vdW-DF-C09 run on cubic perovskite F₃KV, substitutional rubidium impurity at the potassium site, substitution level 1/8 (remark: not the ground state) finished: net spin magnetisation per cell = 24 μB, highest spin moment of any atom = 2.686 μB
r2SCAN+rVV10 run on chalcopyrite BCuS₂, substitutional iron impurity at the boron site, substitution level 1/8 finished: net spin magnetisation per cell = 5 μB, highest spin moment of any atom = 3.446 μB
PBEsol run on M-type O₄TaY, substitutional lithium impurity at the tantalum site, substitution level 1/8 finished: net spin magnetisation per cell = 4 μB, highest spin moment of any atom = 0.682 μB
BEEF-vdW run on F₂Ge [P2₁2₁2₁], substitutional copper impurity at the germanium site, substitution level 1/8 finished: net spin magnetisation per cell = 1 μB, highest spin moment of any atom = 0.635 μB
PBEsol run on Cu₃Se₂Te₂V [Cmm2], neutral antisite copper on the tellurium sublattice, 32-atom simulation cell finished: net spin magnetisation per cell = 1 μB, highest spin moment of any atom = 0.628 μB
PBEsol+SOC run on Bi₂O₉Si₃ [P6₃/m], substitutional gadolinium impurity at the bismuth site, substitution level 1/4 finished: net spin magnetisation per cell = 6.954 μB, highest spin moment of any atom = 6.741 μB, maximum absolute local orbital moment = 0.018 μB
LDA+U run on CoCNO₂H₅Cl₂ [C2/c], neutral vacant hydrogen site (site 2 of 3), 48-atom simulation cell (remark: doubtful: the moment doesn't fit the electron count, so bands are partly filled on this k-mesh) finished: net spin magnetisation per cell = 12.31 μB, highest spin moment of any atom = 2.593 μB
r2SCAN+D3(BJ) run on wurtzite ZnO [P63mc], Au substituting for Zn, 1 in 18 finished: net spin magnetisation per cell = 1 μB, highest spin moment of any atom = 0.285 μB
r2SCAN run on Al₃CrO₈Zn₂ [R-3m], neutral native oxygen interstitial, 28-atom simulation cell finished: net spin magnetisation per cell = 6 μB, highest spin moment of any atom = 2.518 μB
SOGGA run on wolframite-type GaO₄Ta [P2/c], substitutional iridium impurity at the tantalum site, substitution level 1/4 finished: net spin magnetisation per cell = 2 μB, highest spin moment of any atom = 1.025 μB
r2SCAN run on AgCdCuS₄Si [I-4], substitutional antimony impurity at the cadmium site, substitution level 1/4 finished: net spin magnetisation per cell = 1 μB, highest spin moment of any atom = 0.356 μB
r2SCAN+D3(BJ)-ATM run on K3Ir2O6 [R-3], Ba substituting for K, 1 in 12 finished: net spin magnetisation per cell = 1 μB, highest spin moment of any atom = 0.630 μB
DD-r2SCANH run on cotunnite HfO2 [Pnma], Co substituting for Hf, 25% Co finished: net spin magnetisation per cell = 1 μB, highest spin moment of any atom = 1.564 μB
AM05 run on Ba₂Cl₆Sr [P-62m], substitutional sulfur impurity at the chlorine site (12-fold site), substitution level 1/36 finished: net spin magnetisation per cell = 1 μB, highest spin moment of any atom = 0.802 μB
r2SCAN run on I₆In₂KY [R3], neutral antisite yttrium on the indium sublattice (site 1 of 2), 30-atom simulation cell finished: net spin magnetisation per cell = 2 μB, highest spin moment of any atom = 0.416 μB
r2SCAN run on RbKZnGe [Amm2], neutral Ge vacancy (site 1 of 2), 32-atom cell (remark: doubtful: the moment doesn't fit the electron count, so bands are partly filled on this k-mesh) finished: net spin magnetisation per cell = 1 μB, highest spin moment of any atom = 0.045 μB